Compound & Space group & Case & Method & Remark & Result \\
\hline
ordered Hf$_{0.5}$Zr$_{0.5}$O$_2$ & Pc, #7 & Sr$_{\mathrm{Hf}}$–C$_{\mathrm{O}}$ center, polar orthorhombic phase, alternating Hf/Zr (001) layers, charge state 0, O site coordinated by 2 Zr (2.04–2.16 Å) and 1 Hf (2.13 Å) & r2SCAN & such values missed their lab check & initial-state O 1s binding-energy shift from the perfect crystal (one atom 2.3 Å from the defect's centre) 1.54 eV; initial-state O 1s binding-energy shift from the perfect crystal (one atom 2.5 Å from the defect's centre) -0.15 eV; initial-state O 1s binding-energy shift from the perfect crystal (one atom 2.6 Å from the defect's centre) 0.26 eV; initial-state O 1s binding-energy shift from the perfect crystal (one atom 2.7 Å from the defect's centre) -0.41 eV; initial-state O 1s binding-energy shift from the perfect crystal (one atom 2.8 Å from the defect's centre) 1.46 eV; initial-state O 1s binding-energy shift from the perfect crystal (one atom 2.9 Å from the defect's centre) -0.45 eV \\
m-zirconia & - & Nb$_{\mathrm{Zr}}$–Hf$_{\mathrm{Zr}}$ center, net charge +1 e & r2SCAN & such values missed their lab check & initial-state O 1s binding-energy shift from the perfect crystal (one atom 0.9 Å from the defect's centre) 0.18 eV; initial-state O 1s binding-energy shift from the perfect crystal (one atom 2.1 Å from the defect's centre) 0.60 eV; initial-state O 1s binding-energy shift from the perfect crystal (one atom 2.2 Å from the defect's centre) 0.13 eV; initial-state O 1s binding-energy shift from the perfect crystal (one atom 2.4 Å from the defect's centre) 0.45 eV; initial-state O 1s binding-energy shift from the perfect crystal (one atom 2.7 Å from the defect's centre) 0.48 eV; initial-state O 1s binding-energy shift from the perfect crystal (mean over 2 atoms 2.9 Å from the defect's centre, the lower in value of 2 sorts there) 0.15 eV \\